Computed values

## rhombohedral antimony tritelluride (Sb₂Te₃) (R-3m, no. 166), sheet, 1 ML
PBEsol+D3(BJ) results
electron affinity χ: 4.0 eV

## ZrTiSi4 (Amm2), (010) surface, 5.4 Å film
DFT (LDA) results
average DOS within approximately ±0.2 eV of the Fermi level: 0.788 states/eV per atom